{"formula": "amorphous InGaZnO4 of low density (5.53 g/cm³)", "case": "In atom (bonded to 5 O at 2.04 to 2.34 Å), defect-free, quenched sample 2", "xc": "HSE06 on r2SCAN geometries", "remark": "such values missed their lab check, which had only other elements; a learned potential made the glass; the sign means little, as η is near 1", "quadrupole coupling C_Q of ¹¹⁵In [MHz]": -284}
{"formula": "amorphous In-Ga-Zn oxide (In:Ga:Zn = 1:1:2)", "case": "In atom (bonded to 5 O; to 6 O without the defect; 3.81 Å from the defect) at interstitial H (charge -1; as H on metal; nearest metals Zn at 1.7 Å, In at 1.9 Å, Zn at 2.7 Å, Ga at 2.9 Å and Zn at 3.4 Å)", "xc": "LAK on r2SCAN geometries", "remark": "such values missed their lab check, which had only other elements; a learned potential made the glass; usually not the lowest form at this charge; includes a lasting rearrangement of the glass", "quadrupole coupling C_Q of ¹¹⁵In [MHz]": -308}
{"formula": "amorphous oxide of In and Ga in the atomic ratio 3:1", "case": "In atom (bonded to 6 O; 2.47 Å from the defect) at interstitial H (charge -1; as a hydroxyl; nearest metals Ga at 2.5 Å, Ga at 2.5 Å, In at 2.5 Å, In at 2.6 Å and In at 2.7 Å)", "xc": "r²SCAN", "remark": "such values missed their lab check, which had only other elements; a learned potential made the glass; metals trap two of the electrons, and in HSE06 such forms are almost never as stable as charge +1; the sign means little, as η is near 1", "quadrupole coupling C_Q of ¹¹⁵In [MHz]": -173, "field-gradient asymmetry η": 0.97}
{"formula": "amorphous indium gallium zinc oxide with an atomic ratio of In:Ga:Zn = 4:1:1", "case": "In atom (neighbours O at 2.08, 2.08, 2.10, 2.12 and 2.19 Å; nearest metal Ga at 3.01 Å; 2.25 Å from the defect) at an O vacancy (charge +2; the missing O was bonded to 3 In and 1 Zn; nearest metals In at 2.3 Å, In at 2.4 Å, In at 2.4 Å, Zn at 2.7 Å and Ga at 3.6 Å)", "xc": "r²SCAN", "remark": "such values missed their lab check, which had only other elements; a learned potential made the glass; includes a lasting rearrangement of the glass", "quadrupole coupling C_Q of ¹¹⁵In [MHz]": 228, "field-gradient asymmetry η": 0.53}
{"formula": "amorphous indium gallium zinc oxide with an atomic ratio of In:Ga:Zn = 10:1:1", "case": "In atom (bonded to 6 O at 2.08 to 2.40 Å), defect-free, quenched sample 2", "xc": "r²SCAN", "remark": "such values missed their lab check, which had only other elements; a learned potential made the glass; the sign means little, as η is near 1", "quadrupole coupling C_Q of ¹¹⁵In [MHz]": -263, "field-gradient asymmetry η": 0.90}
{"formula": "amorphous oxide of In and Ga in the atomic ratio 1:1", "case": "In atom (bonded to 5 O; 2.62 Å from the defect) at an O vacancy holding two H (charge 0; as two H on metals; the missing O was bonded to 1 In and 2 Ga; nearest metals Ga at 1.9 Å, Ga at 2.0 Å, In at 2.2 Å, In at 3.5 Å and Ga at 3.7 Å)", "xc": "LAK on r2SCAN geometries", "remark": "such values missed their lab check, which had only other elements; a learned potential made the glass", "quadrupole coupling C_Q of ¹¹⁵In [MHz]": -272}
{"formula": "amorphous oxide of In and Ga in the atomic ratio 2:1", "case": "In atom (bonded to 7 O; 2.68 Å from the defect) at interstitial H (charge -1; as a hydroxyl; nearest metals In at 2.4 Å, In at 2.6 Å, In at 2.7 Å, In at 2.8 Å and Ga at 3.1 Å)", "xc": "LAK on r2SCAN geometries", "remark": "such values missed their lab check, which had only other elements; a learned potential made the glass; metals trap two of the electrons, and in HSE06 such forms are almost never as stable as charge +1; the sign means little, as η is near 1", "quadrupole coupling C_Q of ¹¹⁵In [MHz]": -286}
{"formula": "amorphous indium gallium zinc oxide with an atomic ratio of In:Ga:Zn = 5:1:3", "case": "In atom (bonded to 6 O at 2.10 to 2.30 Å), defect-free, quenched sample 3", "xc": "HSE06 on r2SCAN geometries", "remark": "such values missed their lab check, which had only other elements; a learned potential made the glass", "quadrupole coupling C_Q of ¹¹⁵In [MHz]": 219}
{"formula": "amorphous In-Zn oxide (In:Zn = 2:1)", "case": "In atom (bonded to 6 O; 3.68 Å from the defect) at an O vacancy holding one H (charge -1; as H on metal; the missing O was bonded to 3 In and 1 Zn; nearest metals Zn at 1.8 Å, In at 1.8 Å, In at 2.2 Å, Zn at 2.9 Å and In at 3.2 Å)", "xc": "LAK on r2SCAN geometries", "remark": "such values missed their lab check, which had only other elements; a learned potential made the glass; it may ionize in a larger cell; metals trap two of the electrons, and in HSE06 such forms are almost never as stable as charge +1", "quadrupole coupling C_Q of ¹¹⁵In [MHz]": 211}
{"formula": "am-In2O3", "case": "In atom (bonded to 5 O at 2.06 to 2.34 Å), defect-free, quenched sample 4", "xc": "r2SCAN with semicore states", "remark": "such values missed their lab check, which had only other elements; a learned potential made the glass", "quadrupole coupling C_Q of ¹¹⁵In [MHz]": -211}
{"formula": "amorphous In-Ga-Zn oxide (In:Ga:Zn = 2:1:1)", "case": "In atom (bonded to 6 O; 3.24 Å from the defect) at an O vacancy holding two H (charge 0; as two H on metals; the missing O was bonded to 1 In, 1 Ga and 1 Zn; nearest metals Zn at 1.5 Å, Ga at 2.0 Å, In at 2.2 Å, Ga at 2.8 Å and Zn at 3.7 Å)", "xc": "LAK on r2SCAN geometries", "remark": "such values missed their lab check, which had only other elements; a learned potential made the glass", "quadrupole coupling C_Q of ¹¹⁵In [MHz]": 192}
{"formula": "amorphous indium gallium zinc oxide with an atomic ratio of In:Ga:Zn = 4:2:3", "case": "In atom (with a share of the trapped electrons; neighbours O at 2.16, 2.22 and 2.26 Å; H at 2.28 Å; nearest metal In at 2.80 Å; 1.71 Å from the defect) at an O vacancy holding one H (charge -1; as H on metal; the missing O was bonded to 2 In and 1 Zn; nearest metals In at 1.7 Å, In at 2.1 Å, Zn at 2.1 Å, In at 3.4 Å and In at 3.5 Å)", "xc": "LAK on r2SCAN geometries", "remark": "such values missed their lab check, which had only other elements; a learned potential made the glass; metals trap two of the electrons, and in HSE06 such forms are almost never as stable as charge +1", "quadrupole coupling C_Q of ¹¹⁵In [MHz]": -375, "field-gradient asymmetry η": 0.19}
{"formula": "amorphous indium gallium zinc oxide with an atomic ratio of In:Ga:Zn = 5:1:6", "case": "In atom (bonded to 5 O; to 6 O without the defect; 3.91 Å from the defect) at interstitial H (charge -1; as a hydroxyl; nearest metals Zn at 2.4 Å, Zn at 2.5 Å, In at 2.5 Å, Zn at 2.5 Å and In at 2.9 Å)", "xc": "HSE06 on r2SCAN geometries", "remark": "such values missed their lab check, which had only other elements; a learned potential made the glass; metals trap two of the electrons, and in HSE06 such forms are almost never as stable as charge +1; includes a lasting rearrangement of the glass", "quadrupole coupling C_Q of ¹¹⁵In [MHz]": 96}
{"formula": "amorphous oxide of In and Zn in the atomic ratio 1:1", "case": "In atom (bonded to 6 O at 2.12 to 2.45 Å), defect-free, quenched sample 1", "xc": "LAK on r2SCAN geometries", "remark": "such values missed their lab check, which had only other elements; a learned potential made the glass", "quadrupole coupling C_Q of ¹¹⁵In [MHz]": 123}
{"formula": "amorphous indium gallium zinc oxide with an atomic ratio of In:Ga:Zn = 3:1:2", "case": "In atom (bonded to 5 O at 2.01 to 2.59 Å), defect-free, quenched sample 2", "xc": "r²SCAN", "remark": "such values missed their lab check, which had only other elements; a learned potential made the glass", "quadrupole coupling C_Q of ¹¹⁵In [MHz]": -321, "field-gradient asymmetry η": 0.64}
{"formula": "amorphous indium gallium zinc oxide with an atomic ratio of In:Ga:Zn = 3:2:1", "case": "In atom (with a share of the trapped electrons; neighbours O at 2.27, 2.28, 2.51 and 2.64 Å; nearest metal In at 2.96 Å; 1.62 Å from the defect) at an O vacancy (charge 0; the missing O was bonded to 2 In and 1 Zn; nearest metals In at 1.6 Å, In at 2.3 Å, Ga at 2.8 Å, Zn at 2.9 Å and Ga at 3.4 Å)", "xc": "r²SCAN", "remark": "such values missed their lab check, which had only other elements; a learned potential made the glass", "quadrupole coupling C_Q of ¹¹⁵In [MHz]": 237, "field-gradient asymmetry η": 0.43}
{"formula": "amorphous oxide of In and Zn in the atomic ratio 5:1", "case": "In atom (bonded to 6 O; 2.73 Å from the defect) at interstitial H (charge +1; as a hydroxyl; nearest metals Zn at 2.6 Å, In at 2.7 Å, Zn at 2.8 Å, In at 2.9 Å and In at 3.2 Å)", "xc": "r²SCAN", "remark": "such values missed their lab check, which had only other elements; a learned potential made the glass", "quadrupole coupling C_Q of ¹¹⁵In [MHz]": 175, "field-gradient asymmetry η": 0.49}